First-principles data

formula & space group & case & functional & remark & result \\
\hline
Si8Ge5Sn3 & P3m1 & neutral Ge vacancy (site 5 of 5), 64-atom cell & GAM & doubtful: the moment doesn't fit the electron count, so bands are partly filled on this k-mesh & net spin moment of the cell 0.667 μB; largest spin moment on one atom 0.133 μB \\
UNCl & P4/nmm & La substituting for U, 1 in 8 & DFT (PBEsol) & - & net spin moment of the cell 13 μB; largest spin moment on one atom 1.481 μB \\
Ca4IrO6 & R-3c, No. 167 & Mo_Ir center, 1 in 4 & optB86b-vdW+U & - & net spin moment of the cell 0.997 μB; largest spin moment on one atom 0.344 μB \\
YAlO3 & Pnma, No. 62 & Pd_Al center, 25% Pd & DFT (PBEsol) & - & net spin moment of the cell 1 μB; largest spin moment on one atom 0.541 μB \\
α-WO3 & P4/nmm, No. 129 & Fe_W center, 25% Fe & HLE17 & - & net spin moment of the cell 4 μB; largest spin moment on one atom 1.704 μB \\
4H-ZnS & P6_3mc, No. 186 & Sn_S center (site 1 of 2), 1 in 16 & AM05+U & doubtful: the moment doesn't fit the electron count, so bands are partly filled on this k-mesh & net spin moment of the cell 0.626 μB; largest spin moment on one atom 0.245 μB \\
β-Si3N4 & P6_3/m, No. 176 & neutral v_N center (site 1 of 2), 28-atom cell & DFT (PBEsol) & - & net spin moment of the cell 1 μB; largest spin moment on one atom 0.049 μB \\
TiCr3C2Si2 & P3m1, No. 156 & Cl_C center (next to 3 Cr and 3 Ti), 1 in 8 & DFT (PBEsol) & doubtful & net spin moment of the cell 2.566 μB \\
KICl2 & R-3m, No. 166 & Te_I center, 1 in 7 & DFT (r2SCAN) & - & net spin moment of the cell 1 μB; largest spin moment on one atom 0.463 μB \\
Mn4GeS8 & R-3m, No. 166 & neutral v_S center (3-fold site), 26-atom cell & HISS & - & net spin moment of the cell 30.07 μB; largest spin moment on one atom 4.426 μB \\
InGa6N7 & R3, No. 146 & C_N center (site 1 of 3), 1 in 14 & DFT (r2SCAN) & - & net spin moment of the cell 0.996 μB; largest spin moment on one atom 0.272 μB \\
Rb2KRhCl6 & P-3m1, No. 164 & neutral v_Cl center, 30-atom cell & DFT (r2SCAN) & - & net spin moment of the cell 1 μB; largest spin moment on one atom 0.719 μB \\
MgLu2TiO6 & P2_1/c, No. 14 & Fe_Ti center, 1 in 4 & DFT (r2SCAN) & doubtful & net spin moment of the cell 4 μB; largest spin moment on one atom 3.249 μB \\
SnZrBr6 & R-3, No. 148 & Se_Br center, 1 in 24 & DFT (r2SCAN) & - & net spin moment of the cell 1 μB; largest spin moment on one atom 0.312 μB \\
Gd2Si2O7 & C2/m & neutral O vacancy (site 3 of 3), 33-atom cell & PBEsol+SOC & doubtful & net spin moment of the cell 41.73 μB; largest spin moment on one atom 6.741 μB; largest orbital moment on one atom, in size 0.019 μB \\
NiO2 & - & Cl_O center in a sheet, 1 in 24 & DFT (PBEsol) & - & net spin moment of the cell 1 μB \\
delta-GaSe & P63mc & Pb substituting for Ga (site 2 of 4), 1 in 24 & DFT (LDA) & doubtful & net spin moment of the cell 0.000 μB; largest spin moment on one atom 0.000 μB \\
ordered ZrSnS2.5Se1.5 & P3m1, No. 156 & As_S center (site 4 of 5), 1 in 20 & r²SCAN+D3(BJ) & - & net spin moment of the cell 1 μB; largest spin moment on one atom 0.385 μB \\
RhSbS3 & - & Ni_Rh center in a sheet, 1 in 8 & DFT (r2SCAN) & doubtful: the moment doesn't fit the electron count, so bands are partly filled on this k-mesh & net spin moment of the cell 1.5 μB; largest spin moment on one atom 1.347 μB \\
AlSBr & C2/m, No. 12 & Ge_Al center, 1 in 12 & r²SCAN+D3(BJ) & - & net spin moment of the cell 1 μB; largest spin moment on one atom 0.209 μB \\
MgSc2MoO6 & R3, No. 146 & neutral Sc_i center, 40-atom cell & DFT (r2SCAN) & - & net spin moment of the cell 9 μB; largest spin moment on one atom 1.695 μB \\
chalcopyrite CuGaSe2 & - & Ti_Ga center, 1 in 8 & PBEsol+SOC & - & net spin moment of the cell 0.924 μB; largest spin moment on one atom 0.753 μB; largest orbital moment on one atom, in size 0.024 μB \\
wolframite-type FeVO4 & P2/c, No. 13 & neutral O_i center, 24-atom cell & DFT (PBEsol) & not the ground state; doubtful: the moment doesn't fit the electron count, so bands are partly filled on this k-mesh & net spin moment of the cell 19.82 μB; largest spin moment on one atom 3.613 μB \\
orthorhombic AgCNS & - & Mg_Ag center, 1 in 8 & DFT (r2SCAN) & - & net spin moment of the cell 1 μB; largest spin moment on one atom 0.141 μB \\
Na2YInI6 & R3 & neutral Na vacancy (site 1 of 2), 30-atom cell & PBEsol+SOC & - & net spin moment of the cell 0.987 μB; largest spin moment on one atom 0.227 μB; largest orbital moment on one atom, in size 0.019 μB \\
wolframite-type ScTaO4 & P2/c & Ag substituting for Sc, 1 in 4 & DFT (r2SCAN) & - & net spin moment of the cell 2 μB; largest spin moment on one atom 0.811 μB \\
CuIn3P2S2 & P-4m2, No. 115 & Bi_S center, 1 in 8 & DFT (PBEsol) & doubtful & net spin moment of the cell 0.407 μB; largest spin moment on one atom 0.071 μB \\
In2SeS & P-6m2 & P substituting for Se, 12.5% P & rev-vdW-DF2 & doubtful: the moment doesn't fit the electron count, so bands are partly filled on this k-mesh & net spin moment of the cell 0.557 μB; largest spin moment on one atom 0.065 μB \\
CuSO4 & P-42c, No. 112 & Cl_O center, 1 in 16 & hybrid DFT (HSE06) & - & net spin moment of the cell 1 μB; largest spin moment on one atom 0.802 μB \\
CsAuCdSe2 & C2/m & neutral Au vacancy, 30-atom cell & DD-RSH-CAM & doubtful & net spin moment of the cell 1 μB \\
α-NiMoO4 & C2/m, No. 12 & Be_Ni center (site 1 of 2), 1 in 4 & r²SCAN+rVV10 & - & net spin moment of the cell 6 μB; largest spin moment on one atom 1.661 μB \\
alpha-B & - & S_B center (7-fold site), 8.33% S & DFT (PBEsol) & - & net spin moment of the cell 0.935 μB; largest spin moment on one atom 0.265 μB \\